Computed values

DFT (PBEsol) run on BaCa2Zn2CdIn (R3m) finished: E_f = -0.3 eV atom⁻¹
r²SCAN+D3(BJ) run on C₈O₄S₂ (Pca2₁) finished: E_f = -0.1 eV atom⁻¹
r²SCAN+rVV10 run on Ru₂O₂BrCl₃ (C2) finished: E_f = -0.9 eV atom⁻¹
PET-OMat-S (machine-learned potential) run on Ca₃CrN₃ (Cmcm) finished: E_f = -1.0 eV atom⁻¹
SevenNet-0+D3(BJ) (machine-learned potential) run on KTaO₂ (P6₃/mmc) finished: E_f = -2.2 eV atom⁻¹
r2SCAN meta-GGA run on Zn₂HfZrN₄ (P2/m) finished: E_f = -1.0 eV atom⁻¹
DFT (PBEsol) run on HfPtNi₄ (F4̄3m) finished: E_f = -0.5 eV atom⁻¹
r2SCAN meta-GGA run on V₅Ru₄Co (P4/mmm) finished: E_f = -0.3 eV atom⁻¹